Cl4ORbV in C2, no. 5 | SOGGA | bulk modulus: 9 GPa
seleninyl difluoride in Pca21, no. 29, under 8 GPa | optPBE-vdW | calculated minimum vertical band gap: 3.576 eV